Calculated properties

Task: estimate the r2SCAN meta-GGA result for W_i at the 90° Shockley partial in silicon (space group Fd-3m) (Burgers vector 1/6⟨112⟩, line along ⟨110⟩, glide plane (111), core structure: glide set, with the single-period reconstruction, one defect per 15.4 Å of line) (remark: this method missed its lab check).
Answer: binding energy to the dislocation (positive = attractive) at a Fermi level 0.08 eV above the VBM 0.75 eV and binding energy to the dislocation (positive = attractive) at a Fermi level 0.59 eV above the VBM 0.78 eV

Q: What does r2SCAN meta-GGA give for Te dopant at an Ge lattice site, 1/2⟨110⟩{001} Lomer edge dislocation, in germanium (space group Fd-3m) (Burgers vector 1/2⟨110⟩, line along ⟨110⟩, glide plane (001), core structure: 5/7 ring, one defect per 16.1 Å of line) (remark: this method missed its lab check in Si; the clean dislocation would itself be charged; the crystal between the cell's cores is strongly sheared)?
A: The binding energy to the dislocation, positive if they attract, Fermi level 12% of the way up the gap, charge +1 at the core and +2 in the bulk is 0.83 eV.

Q: What does GGA-PBEsol give for Zn substituting for Zr at an ⟨a⟩-type edge dislocation on the prismatic plane in zirconium (space group P6_3/mmc) (slip vector 1/3⟨11-20⟩, slip plane (1-100), dislocation line parallel to [0001], linear defect density 1 per 10.2 Å) (remark: the same calculation in r2SCAN missed its lab check in other metals)?
A: The binding energy to the dislocation (positive = attractive) is 0.52 eV.

Task: estimate the HSE06 on r²SCAN geometries result for undissociated screw dislocation with interstitial H at its core, in indium(III) phosphide (space group F-43m) (Burgers vector 1/2⟨110⟩, line along ⟨110⟩, core structure: glide set, reconstructed with a double period, one defect per 16.7 Å of line) (remark: the same calculation in r2SCAN missed its lab check in Si).
Answer: defect–dislocation binding energy for q = +1, positive for attraction 1.03 eV and defect–dislocation binding energy for q = -1, positive for attraction 1.62 eV

Task: estimate the r2SCAN meta-GGA result for Se-site N at the 30° Zn-core Shockley partial in zinc(II) selenide (space group F-43m) (Burgers vector 1/6⟨112⟩, line along ⟨110⟩, glide plane (111), core structure: glide set, unreconstructed, one defect per 16.0 Å of line) (remark: this method missed its lab check in Si; includes the potential of a charged line, which depends on the cell).
Answer: binding energy to the dislocation (positive = attractive) at a Fermi level 0.57 eV above the VBM 0.83 eV and binding energy to the dislocation (positive = attractive) at a Fermi level 1.56 eV above the VBM 0.83 eV

Task: estimate the HSE06 on r²SCAN geometries result for Si-site Ga impurity at the basal 90° Shockley partial dislocation with C core in silicon carbide (space group P6_3mc) (4H polytype, Burgers vector 1/3⟨1-100⟩, line along ⟨11-20⟩, glide plane (0001), core structure: glide set, with the single-period reconstruction, one defect per 12.3 Å of line) (remark: the same calculation in r2SCAN missed its lab check in Si).
Answer: binding energy to the dislocation (positive = attractive) at a Fermi level 0.51 eV above the VBM 0.73 eV and binding energy to the dislocation (positive = attractive) at a Fermi level 2.61 eV above the VBM 0.50 eV

Task: estimate the dielectric-dependent r²SCAN hybrid on r²SCAN geometries result for S on Te's site at the Te core of the 30° Shockley partial in ZnTe (space group F-43m) (Burgers vector 1/6⟨112⟩, line along ⟨110⟩, glide plane (111), lowest core structure found, one defect per 17.3 Å of line) (remark: the same calculation in r2SCAN missed its lab check in Si).
Answer: defect–dislocation binding energy for q = 0, positive for attraction 0.31 eV

Q: What does r2SCAN meta-GGA give for Be interstitial at the As-core 30° Shockley partial dislocation in boron arsenide (space group F-43m) (Burgers vector 1/6⟨112⟩, line along ⟨110⟩, glide plane (111), core structure: glide set, with its core atoms paired along the line, one defect per 13.5 Å of line) (remark: this method missed its lab check in Si; the clean dislocation would itself be charged)?
A: The dislocation binding energy with the Fermi level at the middle of the band gap, positive if attractive, defect charge +2 in the bulk and 0 at the dislocation core is 2.31 eV.

Q: What does r2SCAN meta-GGA give for the Sb vacancy at the Al core of the 30° Shockley partial in AlSb (space group F-43m) (Burgers vector 1/6⟨112⟩, line along ⟨110⟩, glide plane (111), core structure: glide set, with its core atoms paired along the line, one defect per 17.5 Å of line) (remark: this method missed its lab check in Si; includes the potential of a charged line, which depends on the cell)?
A: The defect–dislocation binding energy for q = -1, positive for attraction is 1.02 eV and the defect–dislocation binding energy for q = +1, positive for attraction is 1.11 eV.

Q: What does GGA-PBEsol give for Os on Ta's site at the 1/2⟨111⟩ edge dislocation in Ta (space group Im-3m) (Burgers vector 1/2⟨111⟩, line along ⟨112⟩, glide plane (110), one defect per 8.0 Å of line) (remark: the same calculation in r2SCAN missed its lab check)?
A: The binding energy to the dislocation (positive = attractive) is 0.08 eV.

Task: estimate the HSE06 on r²SCAN geometries result for Sb-site Te at the 90° Ga-core Shockley partial in gallium antimonide (space group F-43m) (Burgers vector 1/6⟨112⟩, line along ⟨110⟩, glide plane (111), core structure: glide set, with the double-period reconstruction, one defect per 17.3 Å of line) (remark: the same calculation in r2SCAN missed its lab check in Si; includes the potential of a charged line, which depends on the cell; an electronic state is unsure).
Answer: defect–dislocation binding energy for q = +1, positive for attraction 0.47 eV

Q: What does HSE06 on r²SCAN geometries give for interstitial Zn at the P core of the 30° Shockley partial in GaP (space group F-43m) (Burgers vector 1/6⟨112⟩, line along ⟨110⟩, glide plane (111), core structure: glide set, with its core atoms paired along the line, one defect per 15.4 Å of line) (remark: the same calculation in r2SCAN missed its lab check in Si)?
A: The binding energy to the dislocation (positive = attractive) at a Fermi level 0.36 eV above the VBM is 1.00 eV and the binding energy to the dislocation (positive = attractive) at a Fermi level 1.34 eV above the VBM is 2.80 eV.

Task: estimate the r2SCAN meta-GGA result for Al substituting for Zn at an a-type threading edge dislocation (TED) in zinc(II) oxide (space group P6_3mc) (Burgers vector 1/3⟨11-20⟩, line along [0001], glide plane (1-100), core structure: 8 ring, one defect per 10.4 Å of line) (remark: this method missed its lab check in Si).
Answer: defect–dislocation binding energy for q = +1, positive for attraction 0.38 eV

Task: estimate the r2SCAN meta-GGA result for Ti substituting for Al at an a-type threading edge dislocation (TED) in aluminum nitride (space group P6_3mc) (Burgers vector 1/3⟨11-20⟩, line along [0001], glide plane (1-100), core structure: 4 ring, one defect per 10.0 Å of line) (remark: this method missed its lab check in Si; the clean core has a lower form, which was corrected for).
Answer: binding energy to the dislocation (positive = attractive) at a Fermi level 0.56 eV above the VBM 1.04 eV and binding energy to the dislocation (positive = attractive) at a Fermi level 3.09 eV above the VBM 1.88 eV

Q: What does r2SCAN meta-GGA give for C-site N impurity at the 90-degree Shockley partial dislocation in carbon (space group Fd-3m) (Burgers vector 1/6⟨112⟩, line along ⟨110⟩, glide plane (111), core structure: glide set, with the double-period reconstruction, one defect per 10.1 Å of line) (remark: this method missed its lab check in Si)?
A: The binding energy to the dislocation (positive = attractive) at a Fermi level 0.01 eV above the VBM is 0.41 eV and the binding energy to the dislocation (positive = attractive) at a Fermi level 3.88 eV above the VBM is 3.03 eV.

Q: What does HSE06 on r²SCAN geometries give for Ga-core undissociated 60° dislocation with Ge on the As site, in gallium(III) arsenide (space group F-43m) (Burgers vector 1/2⟨110⟩, line along ⟨110⟩, glide plane (111), core structure: glide set, with a 5/7 ring and a single period, one defect per 16.0 Å of line) (remark: the same calculation in r2SCAN missed its lab check in Si; includes the potential of a charged line, which depends on the cell)?
A: The binding energy to the dislocation (positive = attractive) at a Fermi level 0.17 eV above the VBM is 0.53 eV and the binding energy to the dislocation (positive = attractive) at a Fermi level 1.08 eV above the VBM is 0.53 eV.

Task: estimate the HSE06 on r²SCAN geometries result for Zn interstitial at the Al-core 30° Shockley partial dislocation in aluminium phosphide (space group F-43m) (Burgers vector 1/6⟨112⟩, line along ⟨110⟩, glide plane (111), core structure: glide set, with its core atoms paired along the line, one defect per 15.5 Å of line) (remark: the same calculation in r2SCAN missed its lab check in Si).
Answer: defect–dislocation binding energy for q = 0, positive for attraction 1.29 eV

Task: estimate the r²SCAN on PBEsol geometries result for substitutional Pt on the Nb site at the 1/2⟨111⟩ edge dislocation in niobium metal (space group Im-3m) (1/2⟨111⟩(110) slip system, dislocation line along ⟨112⟩, one defect every 8.0 Å along the dislocation) (remark: this method missed its lab check in other metals).
Answer: binding energy to the dislocation (positive = attractive) 0.05 eV

Task: estimate the RPBE result for substitutional Y solute on the Co site at the core of a basal-slip ⟨a⟩ edge dislocation in cobalt (space group P6_3/mmc) (dislocation with 1/3⟨11-20⟩ Burgers vector on the (0001) slip plane, line parallel to ⟨1-100⟩, supercell length 8.7 Å per defect along the line) (remark: the same calculation in r2SCAN missed its lab check in other metals).
Answer: binding energy to the dislocation (positive = attractive) 1.35 eV

Q: What does HSE06 on r²SCAN geometries give for phosphorus on the boron sublattice at the B-core 30° Shockley partial dislocation in boron phosphide (space group F-43m) (Burgers vector 1/6⟨112⟩, line along ⟨110⟩, glide plane (111), core structure: glide set, with its core atoms paired along the line, one defect per 12.8 Å of line) (remark: the same calculation in r2SCAN missed its lab check in Si; includes the potential of a charged line, which depends on the cell)?
A: The defect–dislocation binding energy for q = +2, positive for attraction is 1.85 eV and the defect–dislocation binding energy for q = +1, positive for attraction is 1.82 eV.

Q: What does r2SCAN meta-GGA give for S-site N at the 30° Zn-core Shockley partial in zinc sulphide (space group F-43m) (Burgers vector 1/6⟨112⟩, line along ⟨110⟩, glide plane (111), core structure: glide set, unreconstructed, one defect per 15.2 Å of line) (remark: this method missed its lab check in Si; includes the potential of a charged line, which depends on the cell)?
A: The defect–dislocation binding energy for q = -1, positive for attraction is 0.86 eV.

Q: What does GGA-PBEsol give for H interstitial at the 60° 1/2⟨110⟩ dislocation in gold (space group Fm-3m) (1/2⟨110⟩(111) slip system, dislocation line along ⟨110⟩, one defect every 8.7 Å along the dislocation) (remark: the same calculation in r2SCAN missed its lab check in other metals)?
A: The binding energy to the dislocation (positive = attractive) is 0.19 eV.

Task: estimate the r2SCAN meta-GGA result for boron on the aluminum sublattice at the Al core of an undissociated 60° perfect dislocation in aluminum arsenide (space group F-43m) (Burgers vector 1/2⟨110⟩, line along ⟨110⟩, glide plane (111), core structure: glide set, with a 5/7 ring and a single period, one defect per 16.1 Å of line) (remark: this method missed its lab check in Si).
Answer: defect–dislocation binding energy for q = 0, positive for attraction 1.04 eV